Calculated properties

Q: What does DFT-HSE06 give for interstitial H near the interface of SiO2 on relaxed Si0.25Ge0.75(001) (5.7 Å into the amorphous SiO2 from interface 2, bonded to 1 O at charge +1, bonded to 1 Si at charge -1) (remark: one site in one model; one charge is only metastable; this method missed its lab check)?
A: The defect transition level (+1/0) above E$_{V}$ of Si$_{0.25}$Ge$_{0.75}$ is 0.84 eV, the energy from the +1/0 defect transition level up to the Si$_{0.25}$Ge$_{0.75}$ CBM is -0.01 eV, the (+1/0) charge transition level above the a-SiO$_{2}$ VBM is 5.22 eV and the depth of the (+1/0) defect level below the conduction band edge of amorphous SiO$_{2}$ is 2.25 eV.